Calculated properties

tetragonal BaTiO3 (P4mm), Si on O's site, on the 1b site with 2 Ti neighbours at a mean 2.05 Å | r2SCAN with HSE06 band edges (remark: the perfect host is probably unstable at 0 K; such peaks were too low in GaN) | Eem (radiative h⁺ capture, initial charge +2) 2.13 eV
tetragonal ZrO2:Ce (P42/nmc, Ce at 12.5% of cations), epitaxial constraint: polar phase (001), biaxial strain 0%, orientation of lowest energy for this phase, 1 SQS, Zr28Ce4O64 | DFT (PBEsol) (remark: not checked against measurements) | mean electronic dielectric constant 5.87
an N vacancy near the interface of Si2N2O on Si(001), 1.7 Å into the amorphous Si2N2O from interface 2, at a site bonded to 3 Si | TASK (remark: one site in one model; one charge is only metastable; the same calculation in HSE06 missed its lab check) | Fermi energy relative to the Si VBM at which charge states 0 and -1 are equally stable 1.10 eV
Si(100)-(2×1):Cl with one Cl per dimer atom, reaction GeCl4 → GeCl3* + Cl* (opening one of the surface's Si-Si bonds), in-plane cell area 1.18 nm² | HSE06-D3(BJ)//r2SCAN+rVV10 (remark: r2SCAN+rVV10 missed its lab check on barriers; a higher saddle may lie on the way; its electronic state is in doubt; the saddle covers only part of the step) | reaction barrier from the adsorbed state 2.24 eV | transition-state energy relative to the separated reactants 1.87 eV
surface-bound Rh(c-CH2CH2CHCHCH2CHCHCH) on Rh (211) | optB88-vdW//rev-vdW-DF2 (remark: the same calculation in rev-vdW-DF2 missed its lab check) | formation energy, ΔE_form, using solid Rh, CH4 gas and H2 gas as references 6.04 eV
amorphous In-Ga-Zn oxide (In:Ga:Zn = 3:1:1), O atom (bonded to 2 In and 1 Ga; 3.55 Å from the defect) at an O vacancy (charge +2; the missing O was bonded to 2 In and 1 Zn; nearest metals In at 2.6 Å, In at 2.6 Å, Zn at 2.9 Å, Ga at 3.1 Å and In at 3.5 Å) | DFT (r2SCAN) (remark: such values missed their lab check; a learned potential made the glass; includes a lasting rearrangement of the glass) | nuclear quadrupole coupling constant C_Q of ¹⁷O 5.50 MHz | EFG asymmetry parameter η 0.44
aqueous etch step in which HF breaks the Si-O bond of the Al-silicate cluster Si(OH)3-OAl(OH)2(H2O), explicit solvation by 3 further H2O, 1 mol dm⁻³ etchant, by an associative mechanism | B3LYP-D4/C-PCM (remark: this method missed its lab check; the metal has fewer neighbors than in many solids, so may react far more easily than its film; the metal may hold too few waters; forms with a further bridge, which can be much lower, were left out) | Gibbs energy change at 25 °C on going from the structure at the foot of the ωB97M-V barrier to the one at its top 70.9 kJ mol⁻¹
low-density amorphous structure of InGaZnO4 at 5.53 grams per cubic centimetre, O atom (bonded to 1 In, 1 Ga and 1 Zn; 3.10 Å from the defect) at interstitial H (charge +1; as a hydroxyl; nearest metals Zn at 2.5 Å, Zn at 2.5 Å, In at 2.8 Å, Zn at 3.4 Å and In at 3.5 Å) | DFT (r2SCAN) (remark: such values missed their lab check; a learned potential made the glass) | nuclear quadrupole coupling constant C_Q of ¹⁷O 4.61 MHz | EFG asymmetry parameter η 0.59
reaction cyclo[C(CH2CH3)CH2CHCHCHCH]* → PhEt* + H* on Ru(10-11), PhEt: ethylbenzene | rev-vdW-DF2 (remark: not checked against measurements) | reaction energy relative to isolated adsorbed species, without coadsorbate interactions -0.78 eV
the gas-phase dissociation Fe(O2CH) → Fe + O2CH | r2SCAN-D4//ωB97X-D3(BJ) (remark: not checked against measurements; a ground state's spin is unsure) | bond cleavage energy at 0 K 3.82 eV
ZrO2 (polar orthorhombic Pca2₁) doped with Ca on 3.12% of the cation sublattice and charge-balanced by vacancies on 1.56% of O sites, biaxially strained (+1%) (111) film, single Zr31CaO63 SQS, coherent polarization reversal, O-crossing path through Pbcm (cation planes traversed) | DFT (PBEsol) (remark: not checked against measurements) | activation barrier for ferroelectric switching 139.4 meV per formula unit | ΔE(reversed − initial), same dopant site occupancy -0.5 meV per formula unit | ½ΔP on switching, c-axis component 66.7 μC/cm2
substitutional F at the O site in a-InGaZnO with In:Ga:Zn = 5:1:6, O site, d(O–Zn) = 1.91, 1.93, 1.94, 1.98 Å in the pristine structure | HSE06 (relaxed in HSE06) (remark: a learned potential made the glass; not checked against measurements; one site in one model) | transition level (-/+) below Ec -0.50 eV